Within optB88-vdW//r²SCAN+rVV10, tricarbonyl(cycloheptatriene)molybdenum adsorbed on a full inhibitor layer of acetylacetone (enol) (bound by Hacac + OH* → C5H7O2* + H2O; 3.6 per nm²), less one molecule per cell, on OH-terminated amorphous Al2O3 (7.2 OH nm⁻²) (cell footprint 1.11 nm²) (remark: not checked against measurements; one patch of a glass that a learned potential made; the slab has a lower form) is found to have a molecular E_ads, negative for exothermic adsorption of -0.89 eV. (cyclopentadienyl)tris(dimethylamido)hafnium adsorbed on a full inhibitor layer of 1,3-dimethylimidazol-2-ylidene (bound by IMe → C5H7N2* + ½ H2; 3.8 per nm²) on pristine Ru(0001) (cell footprint 1.57 nm²) was studied in optB88-vdW//r²SCAN+rVV10 (remark: not checked against measurements), where its molecular E_ads, negative for exothermic adsorption equals -0.86 eV. Within HSE06-D3(BJ)//r²SCAN+rVV10, butanoic acid adsorbed on amorphous SiO2 with 4.1 OH per nm² (1.45 nm² cell) (remark: not checked against measurements; one patch of a glass that a learned potential made; the slab has a lower form) is found to have a molecular E_ads, negative for exothermic adsorption of -1.36 eV. Within r²SCAN+rVV10, HfCl4 adsorbed on a full inhibitor layer of 3-hexyne (bound by hexyne → C6H9* + ½ H2; 3.4 per nm²) on bare W(110) (1.48 nm² cell) (remark: not checked against measurements) is found to have a molecular E_ads, negative for exothermic adsorption of -0.48 eV. Within optB88-vdW//r²SCAN+rVV10, bis(ethylcyclopentadienyl)ruthenium adsorbed on a full inhibitor layer of methanethiol (bound by MeSH → CH3S* + ½ H2; 6.1 per nm²) on pristine Cu(111) (cell footprint 1.48 nm²) (remark: not checked against measurements) is found to have a molecular E_ads, negative for exothermic adsorption of -0.97 eV. MoO2Br2 adsorbed on amorphous TiO2 with 4.1 OH per nm² (1.46 nm² cell) was studied in HSE06-D3(BJ)//r²SCAN+rVV10 (remark: not checked against measurements; one patch of a glass that a learned potential made), where its molecular E_ads, negative for exothermic adsorption equals -1.32 eV. Bis(tert-butylimido)bis(dimethylamido)molybdenum adsorbed on a full inhibitor layer of pyridine (bound by pyridine → C5H4N* + ½ H2; 4.6 per nm²) on bare Mo(110) (1.54 nm² cell) was studied in optB88-vdW//r²SCAN+rVV10 (remark: not checked against measurements), where its molecular E_ads, negative for exothermic adsorption equals -0.98 eV. Within ωB97M-V//r²SCAN+rVV10, iodoethane adsorbed on OH-terminated amorphous HfO2 (6.7 OH nm⁻²) (cell footprint 1.19 nm²) (remark: not checked against measurements; one patch of a glass that a learned potential made) is found to have a molecular E_ads, negative for exothermic adsorption of -0.92 eV. Within optB88-vdW//r²SCAN+rVV10, tetrakis(dimethylamido)zirconium adsorbed on a full inhibitor layer of acetic acid (bound by AcOH + OH* → C2H3O2* + H2O; 4.5 per nm²), less one molecule per cell, on hydroxylated m-ZrO2(-111) with 4.5 bridging OH/nm² (cell footprint 1.33 nm²) (remark: not checked against measurements) is found to have a molecular E_ads, negative for exothermic adsorption of -1.29 eV. Tetrakis(dimethylamido)titanium adsorbed on a full inhibitor layer of acetic acid (bound by AcOH + NH2* → C2H3O2* + NH3; 4.3 per nm²), less one molecule per cell, on a-Si3N4 with an areal density of 4.3 per nm² for NH2 and 4.3 per nm² for NH (cell footprint 1.16 nm²) was studied in HSE06-D3(BJ)//r²SCAN+rVV10 (remark: not checked against measurements; one patch of a glass that a learned potential made; the slab has a lower form), where its molecular E_ads, negative for exothermic adsorption equals -0.88 eV. Within optB88-vdW//r²SCAN+rVV10, HfCl4 adsorbed on a full inhibitor layer of acetylacetone (enol) (bound by Hacac + OH* → C5H7O2* + H2O; 2.8 per nm²) on Cu2O(100) model of the Cu native oxide, with 5.6 bridging OH sites per nm² (cell footprint 1.43 nm²) (remark: not checked against measurements) is found to have a molecular E_ads, negative for exothermic adsorption of -0.45 eV. Butylphosphonic acid adsorbed on H-passivated Si(100)-2×1 with each dimer atom bonded to one H (cell footprint 1.18 nm²) was studied in rev-vdW-DF2//r²SCAN+rVV10 (remark: not checked against measurements), where its molecular E_ads, negative for exothermic adsorption equals -0.65 eV.